Simulation summary

- the reaction AlH3(N(CH3)3)* → AlH3* + N(CH3)3* on Al-terminated NiAl(100): harmonic transition-state theory on optB88-vdW//rev-vdW-DF2 (remark: the same calculation in rev-vdW-DF2 missed its lab check on barriers) log10 of the forward rate constant in s⁻¹ at 200 °C 4.1, log10 of the forward rate constant in s⁻¹ at 300 °C 5.9, log10 of the forward rate constant in s⁻¹ at 400 °C 7.1, 300 °C reverse rate constant per site at unit coverages, log10(k/s⁻¹) 6.9, common logarithm of the reaction probability per molecule striking the surface from the gas at 300 °C 0.0
- bare monoclinic HfO2(001), Si atom (in C4H13N2Si; bonded to H and 2 N, and to O of the surface) of reacted SiH(NMe2)3 (split into C4H13N2Si (on Hf and O) and C2H6N (on Hf)), coverage 0.95 per nm²: r2SCAN ΔSCF on r2SCAN+rVV10 geometries (remark: not checked against measurements; the surface is metastable, as it has a lower form; other products may be lower) Si 2p3/2 core-level shift relative to Si bonded to H and 3 N in gas-phase SiH(NMe2)3 0.58 eV, initial-state part of the Si 2p3/2 shift (relative to Si bonded to H and 3 N in gaseous SiH(NMe2)3) 1.61 eV, final-state (screening) part of the Si 2p3/2 shift (relative to Si bonded to H and 3 N in gaseous SiH(NMe2)3) -1.03 eV
- low-density amorphous InGaZnO$_{4}$ (5.24 g/cm³), Zn atom (with a share of the trapped electrons; neighbours O at 1.94, 1.97 and 2.12 Å; nearest metal Ga at 2.47 Å; 1.73 Å from the defect) at an O vacancy holding one H (charge -1; as H on metal; the missing O was bonded to 1 In, 1 Ga and 1 Zn; nearest metals Ga at 1.5 Å, Zn at 1.7 Å, In at 2.3 Å, Zn at 3.0 Å and Zn at 3.3 Å): HSE06 on r2SCAN geometries (remark: such values missed their lab check; a learned potential made the glass; it may ionize in a larger cell; metals trap two of the electrons, and in HSE06 such forms are almost never as stable as charge +1) ⁶⁷Zn quadrupolar coupling constant C_Q -19.9 MHz, quadrupolar asymmetry 0.74
- amorphous Al$_{2}$O$_{3}$ film on amorphous In$_{3}$GaZn$_{2}$O$_{8}$, In atom (bonded to 4 O at 2.06 to 2.35 Å and 1 C at 2.17 Å; bonded to the added C; 0.8 Å into the amorphous In3GaZn2O8 from the interface) at C on O's site with added H (charge +5; 0.7 Å into the amorphous In3GaZn2O8 from the interface) in a stack: r2SCAN ΔSCF on HSE06 geometries (remark: atoms' shifts narrowly missed their lab check; one small model of the interface; includes a wider rearrangement of the stack; an unsure alignment; atoms move off their sites) ΔBE (In 3d, same atom, with defect minus without) 0.45 eV
- AlN, C-Li pair ($\mathrm{C_{N}}$–$\mathrm{Li_{Al}}$), charge 0, spin 1/2, about Cs symmetry, nucleus: Al with 4 N at 1.86 to 2.04 Å, 3.21 Å from the atom with the most spin, mean of 2 alike: DD-PBE0 on HSE06 geometries (remark: this charge is never the stable one) quadrupole coupling constant C$_{Q}$(²⁷Al) 7.85 MHz, net spin within the atom's Voronoi cell 0.016 electrons
- amorphous InGaZnO_x (In/Ga/Zn molar ratio 2/1/2), In atom (bonded to 5 O; 3.21 Å from the defect) at interstitial H (charge +1; as a hydroxyl; nearest metals Zn at 2.5 Å, In at 2.6 Å, In at 2.7 Å, Zn at 2.9 Å and In at 3.1 Å): LAK on r2SCAN geometries (remark: such values missed their lab check, which had only other elements; a learned potential made the glass) C_Q (e²qQ/h) of ¹¹⁵In 243 MHz
- Ru(0001) with no preadsorbed species, band of the C-O stretch of O bonded to C and Ru (the higher in wavenumber of 2 such; one mode per cell) at the reacting site after the step Cu(acac)2 → Cu(acac)* + acac*, 1.0 nm² cell: r2SCAN+rVV10 (remark: such values missed their lab check in r2SCAN+rVV10; the product may have lower forms) harm. freq. 1537 cm-1, harmonic freq. (deuterated, H → D) 1520 cm-1
- ordered In$_{0.5}$Al$_{0.5}$P (P-4m2, No. 115), B in an interstitial position ($\mathrm{B_{i}}$), with the pure elements as reservoirs: rev-vdW-DF2 with HSE06 band edges (remark: a lower state may be missing; not checked against measurements) formation energy for E$_{F}$ in the middle of the band gap 3.52 eV, q minimizing the formation energy E$_{f}$(q) at E$_{F}$ = E$_{g}$/2 above the VBM 1 e
- CH3NH adsorbed on Al/Cu-terminated θ-CuAl2(101): r2SCAN+rVV10//rev-vdW-DF2 (remark: the same calculation in rev-vdW-DF2 missed its lab check) reaction energy to form it from the gases CH$_{4}$, NH$_{3}$ and H$_{2}$ -0.11 eV
- amorphous In-Ga-Zn oxide (In:Ga:Zn = 2:1:1), Ga atom (bonded to 4 O; 3.89 Å from the defect) at an O vacancy with one H 3.7 Å away (charge -1; as H on metal; the missing O was bonded to 1 In, 1 Ga and 1 Zn; the metals nearest to the vacant site are In at 2.2 Å, In at 2.6 Å, Ga at 3.3 Å, Zn at 3.6 Å and Ga at 3.8 Å): LAK on r2SCAN geometries (remark: such values missed their lab check; a learned potential made the glass; it may ionize in a larger cell; metals trap two of the electrons, and in HSE06 such forms are almost never as stable as charge +1; includes a lasting rearrangement of the glass) ⁷¹Ga quadrupolar coupling constant C_Q -19.4 MHz
- Rh(acac)(cod) adsorbed on Rh(211), acac: acetylacetonate, cod: 1,5-cyclooctadiene: RPBE//rev-vdW-DF2 (remark: the same calculation in rev-vdW-DF2 missed its lab check) E$_{ads}$ (negative if bound) -0.16 eV
- two-atom system of uncharged Os and Tl in free space, lowest electronic state found, head-on collision, by centre-of-mass energy: scalar-relativistic Hartree-Fock (remark: not checked against measurements; lacks spin-orbit coupling, which matters here) classical turning point at 1 eV 2.320 Å, classical turning point at 3 eV 2.148 Å, classical turning point at 10 eV 1.883 Å, classical turning point at 30 eV 1.611 Å, classical turning point at 100 eV 1.301 Å
- amorphous In-Zn-O with In:Zn = 1:3, Zn atom (neighbours O at 1.92, 1.94 and 2.01 Å; H at 1.70 Å; nearest metal Zn at 2.70 Å; 1.7 Å from the defect) at an O vacancy holding one H (charge +1; as H on metal; the missing O was bonded to 2 In and 2 Zn; nearest metals Zn at 1.9 Å, Zn at 2.2 Å, In at 2.4 Å, In at 2.4 Å and Zn at 3.1 Å): DFT (r2SCAN) (remark: not checked against measurements; a learned potential made the glass; without the cell's charged background, about 0.2 eV higher per unit of positive charge; with the core hole its sign may differ) initial-state ΔBE(Zn 1s) vs. the Zn mean in the defect-free film 0.95 eV, initial-state chemical shift of the Zn 1s XPS binding energy from the same atom's defect-free value 0.88 eV
- Co on Mo's site beside an adatom of H in free-standing monolayer 2H-MoS2: rev-vdW-DF2 stable defect charge q (E$_{F}$ = midgap) 0.00 e
- Ni (Fm-3m, No. 225), surface step with line direction [010] on the (100) plane, unreconstructed, one layer high, from the vicinal (301) surface with terraces 5.2 Å wide: LDA on rescaled PBEsol geometries (remark: the same calculation in r2SCAN+rVV10 missed its lab check) E$_{step}$ per period along the step 429 meV, step line energy 125.2 meV/Å
- one scandium atom incorporated on the cobalt sublattice of CoSi at 4.3 Å below the Co/Si-terminated (100) face: RPBE on rescaled rev-vdW-DF2 geometries (remark: the same calculation in rev-vdW-DF2 missed its lab check on pure metals; the clean slab may be magnetic) energy to replace one cobalt atom with scandium, using solid scandium and ferromagnetic solid cobalt as reservoirs 2.10 eV
- SiH2I adsorbed on Si-terminated IrSi(011) (axes b < a < c) precovered with 8.9 Cl per nm², 1.57 nm² cell: r2SCAN+rVV10//rev-vdW-DF2 (remark: the same calculation in rev-vdW-DF2 missed its lab check on clean surfaces) reaction energy to form it from the gases SiH$_{4}$, HI and H$_{2}$ -2.37 eV
- hydroxylated rutile SnO$_{2}$(110) (4.7 terminal OH nm⁻², 4.7 bridging OH nm⁻²), reaction O-H* + Ti(NMe2)4 → O-Ti(NMe2)3* + HNMe2 (first ligand exchange), 1.29 nm² cell: rev-vdW-DF2//r2SCAN+rVV10 (remark: r2SCAN+rVV10 missed its lab check on barriers; no saddle was found; sensitive to the slab's thickness; the barrier from the intact adsorbed state is unknown; the path ends above the lowest product, and the step's own rise may be far lower) maximum uphill energy along the full pathway through desorption, from any state to any later one 0.62 eV
- Zr (P63/mmc), Ti on Zr's site at the prismatic ⟨a⟩ edge dislocation, Burgers vector 1/3⟨11-20⟩, line along [0001], glide plane (1-100), one defect per 10.2 Å of line: RPBE on PBEsol geometries (remark: the same calculation in r2SCAN missed its lab check in other metals) defect–dislocation binding energy, positive for attraction 0.21 eV
- single Si adatom on a freestanding 1T-SnS$_{2}$ monolayer: rev-vdW-DF2 (remark: at one charge the adatom has sunk in, nearly as a split interstitial; the same atoms are lower as another defect; such values missed their lab check) trap level E$_{t}$ − E$_{v}$ (2+/+) -0.36 eV, trap depth E$_{c}$ − E$_{t}$ (2+/+) 1.84 eV, charge-state transition energy E(+2/+1) on the absolute vacuum scale -7.30 eV, trap level E$_{t}$ − E$_{v}$ (+/0) 1.60 eV, donor ionization energy (+/0) -0.12 eV, charge-state transition energy E(+1/0) on the absolute vacuum scale -5.34 eV
- Zn at the Σ5 (310)[001] symmetric tilt grain boundary in fcc Ir, substituting for Ir, 1.07 solute atoms per nm²: LAK + Landauer transport (remark: the same calculation in r2SCAN missed its lab check on pure metals' clean boundaries; may not be converged) increase in resistance-area product over the clean boundary 0.003 fΩ m², AR 0.823 fΩ m², electron reflection coefficient R (mean) 62.4 %, Landauer conductance per unit cross-sectional area 0.7579 ×10¹⁵ S/m²
- the aqueous cleavage of the Si-O bond of Si(NH2)2(OH)-OSiH3 (a cluster model of silicon oxynitride) by HO2⁻ (keeping its O-O bond), 3 further explicit waters, etchant at 1 mol/L, associative path: ωB97M-V/SMD//B3LYP-D4 (remark: this method missed its lab check) electronic energy of the reactant complex relative to the isolated reactants -69.5 kJ mol⁻¹, electronic energy of TS1 (Si–O bond formation and H transfer) relative to the separated reactants -26.1 kJ mol⁻¹, electronic energy of intermediate 1 (adduct) referenced to the infinitely separated reactants -63.5 kJ mol⁻¹, electronic energy of the second transition state (hydrogen transfer) with respect to the isolated reactants -38.1 kJ mol⁻¹, electronic energy of the adduct intermediate IM2 with respect to the separated reactants -80.9 kJ mol⁻¹, electronic energy of TS3 (Si–O bond formation) relative to separated reactants -40.2 kJ mol⁻¹
- α-cristobalite SiO2(101) with 4.9 single silanols per nm², band of the Si-O stretch of O bonded to Mg and Si (one mode per cell) at the reacting site after the step Mg-O-H* + Hf(NMe2)4 → Mg-O-Hf(NMe2)3* + HNMe2 (earlier: MgCp2 binds at O-H and loses Cp as CpH, then H2O replaces the grafted group's Cp with OH, releasing CpH), 1.6 nm² cell: r2SCAN+rVV10 (remark: such values missed their lab check in r2SCAN+rVV10; the product may have lower forms) harm. freq. 1112 cm-1, harmonic freq. (deuterated, H → D) 1111 cm-1
- amorphous InGaZnO_x (In/Ga/Zn molar ratio 5/1/6), O atom (neighbours Zn at 1.98 Å (which has 4 O), Zn at 1.98 Å (4 O), Zn at 2.07 Å (4 O), In at 2.17 Å (5 O); 2.45 Å from the defect) at an O vacancy holding one H (charge +1; as H on metal; the missing O was bonded to 2 In and 2 Zn; nearest metals In at 1.8 Å, In at 2.1 Å, Zn at 2.4 Å, Zn at 2.7 Å and Zn at 2.9 Å): DFT (r2SCAN) (remark: such values missed their lab check; a learned potential made the glass; includes a lasting rearrangement of the glass) ¹⁷O quadrupolar coupling constant C_Q 2.47 MHz, quadrupolar asymmetry 0.49